DFT results

According to HSE06, CsZnMoF6 in Imma has a computed smallest direct band-gap energy Eg,dir of 4.08 eV.
According to HSE06, C5H5AgClN5O4 in P-1 has a computed smallest direct band-gap energy Eg,dir of 4.30 eV and a computed SOC-corrected band gap of 4.28 eV.
At the HSE06 level, Gd₆UO₁₂ in R-3 shows a computed smallest direct band-gap energy Eg,dir of 3.64 eV and a computed SOC-corrected band gap of 3.47 eV.
According to r2SCAN+rVV10, C₁₄H₁₃BrO₃ in P-1 has a computed smallest direct band-gap energy Eg,dir of 3.48 eV.
At the GW (G0W0@r2SCAN) level, Cs₂PdSb₂ in Cmcm shows a computed smallest direct band-gap energy Eg,dir of 1.71 eV, a Z_VBM of 0.72, a QP weight at the CBM of 0.75, a computed SOC-corrected band gap of 1.48 eV and a computed SOC-corrected minimum direct gap of 1.69 eV.
According to HSE06, Tl2Cr2TeS6 in C2/m has a computed smallest direct band-gap energy Eg,dir of 1.36 eV and a computed SOC-corrected band gap of 0.94 eV.
According to HSE06, K₆Na₁₄MgTl₁₈ in Pm-3 has a computed smallest direct band-gap energy Eg,dir of 0.39 eV and a computed SOC-corrected band gap of 0.00 eV.
At the HSE06 level, CsZnPdF₅ in Imma shows a computed smallest direct band-gap energy Eg,dir of 3.02 eV and a computed SOC-corrected band gap of 2.91 eV.
At the HSE06 level, C₁₇H₁₆INO₂ in P2₁ shows a computed smallest direct band-gap energy Eg,dir of 3.93 eV, a computed SOC-corrected band gap of 3.75 eV and a computed SOC-corrected minimum direct gap of 3.89 eV.
According to HSE06, C₁₅H₁₂ClF₂N₃O₃ in P-1 has a computed smallest direct band-gap energy Eg,dir of 2.45 eV and a computed SOC-corrected band gap of 2.42 eV.
According to HSE06, AgScTe2 in P2/m has a computed smallest direct band-gap energy Eg,dir of 1.40 eV, a computed SOC-corrected band gap of 0.73 eV and a computed SOC-corrected minimum direct gap of 1.11 eV.
According to r2SCAN+rVV10, Cs₃TlSb₂ in Ibam has a computed smallest direct band-gap energy Eg,dir of 0.81 eV and a computed SOC-corrected band gap of 0.70 eV.
According to r2SCAN+U, CaCrO(PO₄) in C2/c has a computed smallest direct band-gap energy Eg,dir of 2.33 eV.
At the r²SCAN level, AcZr₂F₁₁ in Ibam shows a computed smallest direct band-gap energy Eg,dir of 6.78 eV and a computed SOC-corrected band gap of 6.76 eV.
At the HSE06 level, Fe₈RuS₈ in Fm-3m shows a computed smallest direct band-gap energy Eg,dir of 0.98 eV.
At the HSE06 level, CsRbYb₂Bi₂ in P4mm shows a computed smallest direct band-gap energy Eg,dir of 1.39 eV, a computed SOC-corrected band gap of 0.89 eV and a computed SOC-corrected minimum direct gap of 0.89 eV.
At the HSE06 level, NaUBr₄ in C2/m shows a computed smallest direct band-gap energy Eg,dir of 2.03 eV.
At the HSE06 level, Na₃YBi₂Se₆ in C2/m shows a computed smallest direct band-gap energy Eg,dir of 2.65 eV, a computed SOC-corrected band gap of 1.75 eV and a computed SOC-corrected minimum direct gap of 2.03 eV.
According to HSE06, SrLaCuTeSe₂ in Cmcm has a computed smallest direct band-gap energy Eg,dir of 1.81 eV, a computed SOC-corrected band gap of 1.63 eV and a computed SOC-corrected minimum direct gap of 1.71 eV.
According to HSE06, YInSn2Br8 in P2/m has a computed smallest direct band-gap energy Eg,dir of 2.72 eV, a computed SOC-corrected band gap of 2.37 eV and a computed SOC-corrected minimum direct gap of 2.65 eV.
At the HSE06 level, Pu₂H₂TeSe in P-3m1 shows a computed smallest direct band-gap energy Eg,dir of 0.93 eV.
According to HSE06, NiVO(PO₄)₂ in Pnma has a computed smallest direct band-gap energy Eg,dir of 1.34 eV.
At the HSE06 level, YAlF6 in Fm-3m shows a computed smallest direct band-gap energy Eg,dir of 9.56 eV and a computed SOC-corrected band gap of 9.55 eV.
At the HSE06 level, Cs₂TiI₅Br in I4mm shows a computed smallest direct band-gap energy Eg,dir of 1.79 eV, a computed SOC-corrected band gap of 1.50 eV and a computed SOC-corrected minimum direct gap of 1.55 eV.